a rearranged form of hydroxylated tetragonal SrTiO3(001), SrO-ended, with OH that bridge two Sr and lattice OH, after replacing 6.6 OH per nm² by Br, 1.21 nm² cell / RPBE//r2SCAN+rVV10 (remark: a rebuilt layer, which a real surface needn't reach) / vacuum level shift relative to the unmodified surface, referenced to the electrostatic potential deep in the slab: 2.79 eV
initially bare β-Si3N4(10-10), after replacing 2.3 N per nm² by 3 Br each, 1.32 nm² cell / RPBE//r2SCAN+rVV10 (remark: a rebuilt layer, which a real surface needn't reach) / vacuum level shift relative to the unmodified surface, referenced to the electrostatic potential deep in the slab: -0.01 eV
AlN(10-10) with one NH2 on each top Al and one H on each top N, after adsorption of 8.6 HCl per nm², lateral cell area of 0.93 nm² / HSE06//r2SCAN+rVV10 (remark: a rebuilt layer, which a real surface needn't reach) / vacuum level shift relative to the unmodified surface, referenced to the electrostatic potential deep in the slab: 1.17 eV
Ge(110) whose top Ge atoms each carry one H, after 1.5 O per nm² have adsorbed, lateral cell area of 1.36 nm² / rev-vdW-DF2//r2SCAN+rVV10 (remark: r2SCAN+rVV10 missed its lab check on level shifts) / vacuum level shift relative to the unmodified surface, referenced to the electrostatic potential deep in the slab: 0.26 eV
Br-substituted m-WO3(001), initially bare, with 2.8 O per nm² removed and 2 Br added for each, lateral cell area of 1.08 nm² / HSE06//r2SCAN+rVV10 / vacuum level shift relative to the unmodified surface, referenced to the electrostatic potential deep in the slab: 0.20 eV
diamond(111), with one H on each top C atom, after adsorbing 2.3 HF per nm², lateral cell area of 0.88 nm² / rev-vdW-DF2//r2SCAN+rVV10 (remark: a rebuilt layer, which a real surface needn't reach; r2SCAN+rVV10 missed its lab check on level shifts) / vacuum level shift relative to the unmodified surface, referenced to the electrostatic potential deep in the slab: 0.87 eV
H-terminated 4H-SiC(0001) (one H per top Si) with 12.2 H per nm² replaced by Br, lateral cell area of 0.98 nm² / r2SCAN+rVV10 (remark: a rebuilt layer, which a real surface needn't reach; on the hexagonally stacked one of this polytype's two terraces; this method missed its lab check on level shifts) / vacuum level shift relative to the unmodified surface, referenced to the electrostatic potential deep in the slab: 0.25 eV
GaN(10-10) with one NH2 on each top Ga and one H on each top N, after 2.0 NH2 per nm² are replaced by Cl, lateral cell area of 0.99 nm² / rev-vdW-DF2//r2SCAN+rVV10 / vacuum level shift relative to the unmodified surface, referenced to the electrostatic potential deep in the slab: 0.80 eV
initially bare rutile SnO2(110), after adsorbing 4.7 HF per nm², 1.29 nm² cell / rev-vdW-DF2//r2SCAN+rVV10 (remark: sensitive to the slab's thickness) / vacuum level shift relative to the unmodified surface, referenced to the electrostatic potential deep in the slab: 0.28 eV
hexagonal La2O3(0001), initially bare, with 5.8 O per nm² each replaced by 2 Cl, lateral cell area of 1.20 nm² / HSE06//r2SCAN+rVV10 (remark: a rebuilt layer, which a real surface needn't reach) / vacuum level shift relative to the unmodified surface, referenced to the electrostatic potential deep in the slab: 1.21 eV
hydroxylated monoclinic HfO2 (001) surface with 7.6 bridging OH/nm², after uptake of 0.9 HCl/nm², lateral cell area of 1.05 nm² / HSE06//r2SCAN+rVV10 / vacuum level shift relative to the unmodified surface, referenced to the electrostatic potential deep in the slab: -0.04 eV
fluorinated MgO(111) with a bridging-F density of 13.1 nm⁻² and a HF coverage of 2.2 nm⁻², lateral cell area of 0.92 nm² / HSE06//r2SCAN+rVV10 / vacuum level shift relative to the unmodified surface, referenced to the electrostatic potential deep in the slab: 0.58 eV
initially bare rutile TiO2(110), after replacing 2.6 O per nm² by S, lateral cell area of 1.15 nm² / HSE06//r2SCAN+rVV10 (remark: sensitive to the slab's thickness) / vacuum level shift relative to the unmodified surface, referenced to the electrostatic potential deep in the slab: 0.30 eV